Simulation summary

According to vdW-DF2, CaAgO₂ (C2/m) (remark: doubtful: this method may have relaxed the cell to another structure than the given one) has a maximum zone-centre phonon frequency ω_max of the modelled cell of 435.9 1/cm.